Computed values

Ag2TaNbO6 (R3), (0001) plane strained biaxially by +3%
functional: PBEsol
energy relative to the unstrained cell: 14.27 meV/atom
mean in-plane stress, positive in tension: 6.374 GPa

ZrO2 (Pca21), +0.75% uniaxial strain along [001]
functional: MACE-MPA-0 (machine-learned potential)
energy relative to the unstrained cell: 0.659 meV/atom
uniaxial stress, positive in tension: 2.389 GPa

Bi2Te2Se, nanosheet, ε_biax = +1.6% in plane
functional: MACE-MPA-0 (machine-learned potential)
energy relative to the unstrained cell: 3.537 meV/atom
mean in-plane stress, positive in tension: 1.043 N/m

BST50 (BaSrTi2O6) (Pm), +2.4% equibiaxial strain in (100), other strain components zero
functional: rigid-ion Morse (force field)
remark: doubtful
energy relative to the unstrained cell: 15.03 meV/atom
mean in-plane stress, positive in tension: 7.549 GPa

GaAlP2 (P-4m2), +1.5% equibiaxial strain in (001), other strain components zero
functional: MACE-MPA-0 (machine-learned potential)
energy relative to the unstrained cell: 5.548 meV/atom
mean in-plane stress, positive in tension: 2.775 GPa

Ga3AlN4 (P3m1), +0.5% biaxial strain in the (10-10) plane
functional: GFN1-xTB (tight binding)
energy relative to the unstrained cell: 0.399 meV/atom
mean in-plane stress, positive in tension: 0.974 GPa

8H-zinc sulfide, (0001) plane strained biaxially by -3%
functional: Stillinger-Weber (force field)
energy relative to the unstrained cell: 17.48 meV/atom
mean in-plane stress, positive in tension: -5.835 GPa

ScIn2AlO6 (R3), +3% uniaxial strain along [1-100], other dimensions held
functional: SevenNet-l3i5+D3(BJ) (machine-learned potential)
energy relative to the unstrained cell: 9.326 meV/atom
uniaxial stress, positive in tension: 8.553 GPa

Ga5As3Sb2 (R3m), (11-20) plane strained biaxially by +3.6%
functional: PBEsol
energy relative to the unstrained cell: 22.97 meV/atom
mean in-plane stress, positive in tension: 4.055 GPa

Zn2SSe (P3m1), +1.5% strain applied along the [11-20] axis
functional: PBE
energy relative to the unstrained cell: 1.104 meV/atom
uniaxial stress, positive in tension: 1.143 GPa

Ga8P7As (R3), +2% equibiaxial strain in (0001), other strain components zero
functional: SevenNet-l3i5 (machine-learned potential)
energy relative to the unstrained cell: 7.713 meV/atom
mean in-plane stress, positive in tension: 3.034 GPa

La2FeAlO6 (R-3), +0.8% biaxial strain in the (0001) plane
functional: PET-OMat-S (machine-learned potential)
energy relative to the unstrained cell: -0.449 meV/atom
mean in-plane stress, positive in tension: -0.112 GPa

In4GaAs3Sb2 (Cm), +1.6% biaxial strain in the (010) plane, other dimensions held
functional: PET-OMAD-S+D3(BJ) (machine-learned potential)
energy relative to the unstrained cell: 5.505 meV/atom
mean in-plane stress, positive in tension: 1.864 GPa

Ga3Al3N3As2P (P31m), -3.6% equibiaxial strain in (0001), other strain components zero
functional: PET-OMat-S (machine-learned potential)
energy relative to the unstrained cell: 27.09 meV/atom
mean in-plane stress, positive in tension: -7.688 GPa

TaNbC (P3m1), +3% strain applied along the [0001] axis
functional: PET-OMAD-S (machine-learned potential)
energy relative to the unstrained cell: 10.93 meV/atom
uniaxial stress, positive in tension: 8.424 GPa

spinel zinc indate (Fd-3m), -1% strain applied along the [110] axis
functional: PET-OMAD-S (machine-learned potential)
energy relative to the unstrained cell: 0.569 meV/atom
uniaxial stress, positive in tension: -1.499 GPa

cubic perovskite potassium magnesium hydride, (001) plane strained biaxially by +0.75%
functional: PBEsol
energy relative to the unstrained cell: 0.172 meV/atom
mean in-plane stress, positive in tension: 0.602 GPa

AgCu2Au (P3m1), +2.4% biaxial strain in the (10-10) plane, other dimensions held
functional: PBEsol
remark: doubtful
energy relative to the unstrained cell: 12.97 meV/atom
mean in-plane stress, positive in tension: 6.839 GPa

Li8GeO6 (P63cm), +4.5% uniaxial strain along [1-100], other dimensions held
functional: PET-OMAD-S (machine-learned potential)
energy relative to the unstrained cell: 7.678 meV/atom
uniaxial stress, positive in tension: 5.612 GPa

GaBNP (P-6m2), +1.2% biaxial strain in the (0001) plane
functional: PBE+D3(BJ)
energy relative to the unstrained cell: 7.246 meV/atom
mean in-plane stress, positive in tension: 6.427 GPa

SnSi4Ge5 (Cm), -2% uniaxial strain along [001]
functional: GFN1-xTB (tight binding)
energy relative to the unstrained cell: 3.378 meV/atom
uniaxial stress, positive in tension: -2.255 GPa

Ti2GeSi3 (C222), +1.5% uniaxial strain along [001], other dimensions held
functional: r2SCAN
energy relative to the unstrained cell: 3.715 meV/atom
uniaxial stress, positive in tension: 5.640 GPa

SiO2 (P6222), +3% uniaxial strain along [0001]
functional: PBEsol
energy relative to the unstrained cell: 3.783 meV/atom
uniaxial stress, positive in tension: 3.024 GPa

Hf2SSe3 (P3m1), -2% biaxial strain in the (0001) plane
functional: PBE+D3(BJ)
energy relative to the unstrained cell: 9.219 meV/atom
mean in-plane stress, positive in tension: -2.954 GPa